First-principles data

Task: estimate the AM05 result for Ti6C5Se [C2/m].
Answer: density of states N(E) averaged over approximately E$_{F}$ ± 0.4 eV 0.319 states/eV per atom

Task: estimate the LDA result for LiO$_{2}$ [Pa-3].
Answer: density of states N(E) averaged over approximately E$_{F}$ ± 0.4 eV 1.169 states/eV per atom

Task: estimate the PBEsol result for RuWMoO$_{8}$ [Cm].
Answer: density of states N(E) averaged over approximately E$_{F}$ ± 0.4 eV 0.251 states/eV per atom

Q: What does r²SCAN give for α-Fe (spins up-up-down)?
A: The density of states N(E) averaged over approximately E$_{F}$ ± 0.4 eV is 0.955 states/eV per atom, the spin polarization near E$_{F}$ is 6.01 % and the maximum atom-resolved spin moment is 2.670 μB.
In experiments on Fe (α, Im-3m), the ordered moment is 2.175 μB (for Fe, 300 K, spin moment).

Q: What does HSE06 give for YFeCd$_{5}$ [P4/mmm] (+1.6% biaxial strain in the (110) plane, other dimensions held) (remark: not the ground state)?
A: The density of states N(E) averaged over approximately E$_{F}$ ± 0.4 eV is 0.470 states/eV per atom and the maximum atom-resolved spin moment is 3.146 μB.

Task: estimate the SCAN+rVV10 result for Hf$_{4}$ZrS$_{8}$Te$_{2}$ [C2/m] (at 1.5 GPa).
Answer: density of states N(E) averaged over approximately E$_{F}$ ± 0.4 eV 0.168 states/eV per atom

Q: What does LDA give for CaCo2Ge2 [I4/mmm]?
A: The density of states N(E) averaged over approximately E$_{F}$ ± 0.4 eV is 0.566 states/eV per atom.

Q: What does PBEsol give for U4Te3O4 [I4/mmm] (+4.5% uniaxial strain along [001], other dimensions held) (remark: doubtful)?
A: The density of states N(E) averaged over approximately E$_{F}$ ± 0.4 eV is 1.804 states/eV per atom and the spin polarization near E$_{F}$ is 95.14 %.

Task: estimate the optB86b-vdW result for Ti6C5S [C2/m] (at 9 GPa).
Answer: density of states N(E) averaged over approximately E$_{F}$ ± 0.4 eV 0.302 states/eV per atom

Task: estimate the HSE06 result for HfZr6In [Cmmm] (P4/mmm order).
Answer: density of states N(E) averaged over approximately E$_{F}$ ± 0.4 eV 0.920 states/eV per atom

Q: What does r²SCAN give for BaAgNiAl5 [C2]?
A: The density of states N(E) averaged over approximately E$_{F}$ ± 0.4 eV is 0.294 states/eV per atom.

Task: estimate the HSE06+D3(BJ) result for P [Pa-3] (at 1.5 GPa) (remark: doubtful).
Answer: density of states N(E) averaged over approximately E$_{F}$ ± 0.4 eV 0.241 states/eV per atom

Q: What does WC give for Cu$_{2}$MnSbS$_{4}$ [Fmm2] (spins up-up-down)?
A: The density of states N(E) averaged over approximately E$_{F}$ ± 0.4 eV is 0.414 states/eV per atom, the spin polarization near E$_{F}$ is 15.08 % and the maximum atom-resolved spin moment is 3.429 μB.

Q: What does PBEsol give for Ag$_{3}$Cd$_{2}$AsO$_{6}$ [C2/m]?
A: The density of states N(E) averaged over approximately E$_{F}$ ± 0.4 eV is 0.152 states/eV per atom.

Q: What does r²SCAN give for MgCdY$_{6}$Al$_{4}$ [P4/mmm]?
A: The density of states N(E) averaged over approximately E$_{F}$ ± 0.4 eV is 0.512 states/eV per atom, the G$_{VRH}$ is 33.53 GPa, the E$_{Hill}$ is 84.88 GPa, the C$_{11}$ is 79.07 GPa, the C$_{12}$ is 48.81 GPa and the C$_{13}$ is 53.17 GPa.

Q: What does PBEsol+SOC give for L12 PuAl$_{3}$?
A: The density of states N(E) averaged over approximately E$_{F}$ ± 0.4 eV is 1.084 states/eV per atom, the maximum atom-resolved spin moment is 4.688 μB and the maximum absolute m$_{orb}$ over all atomic sites is 1.929 μB.

Q: What does r²SCAN+rVV10 give for Hf3TiSe8 [R-3m] (at 6 GPa)?
A: The density of states N(E) averaged over approximately E$_{F}$ ± 0.4 eV is 0.136 states/eV per atom.

Task: estimate the r²SCAN result for Cr$_{2}$Ru$_{5}$Rh$_{5}$ [P-4m2].
Answer: density of states N(E) averaged over approximately E$_{F}$ ± 0.4 eV 1.128 states/eV per atom and energy relative to the ordered Pmmm structure -0.940 meV per atom

Q: What does PBEsol give for YSc$_{7}$N$_{8}$ [R-3m]?
A: The density of states N(E) averaged over approximately E$_{F}$ ± 0.4 eV is 0.045 states/eV per atom.

Task: estimate the HSE06+D3(BJ) result for NbPt$_{3}$Se$_{6}$Te$_{2}$ [P3m1].
Answer: density of states N(E) averaged over approximately E$_{F}$ ± 0.4 eV 0.208 states/eV per atom

Task: estimate the MS-B86bl result for BiO$_{2}$ [P4$_{2}$/mnm] (started as rutile).
Answer: density of states N(E) averaged over approximately E$_{F}$ ± 0.4 eV 0.360 states/eV per atom

Task: estimate the LDA result for Pt2NiZn [I4/mmm] (spins ferromagnetic).
Answer: density of states N(E) averaged over approximately E$_{F}$ ± 0.4 eV 1.034 states/eV per atom, spin polarization near E$_{F}$ -29.61 % and maximum atom-resolved spin moment 0.583 μB

Q: What does r²SCAN give for ZrGa$_{12}$ [Fm-3m]?
A: The density of states N(E) averaged over approximately E$_{F}$ ± 0.4 eV is 0.410 states/eV per atom.

Q: What does PBEsol give for Zr$_{4}$FeN$_{2}$ [Cmcm] (no spin)?
A: The density of states N(E) averaged over approximately E$_{F}$ ± 0.4 eV is 0.553 states/eV per atom and the energy difference E − E(FM start) is 0.43 meV per Fe atom.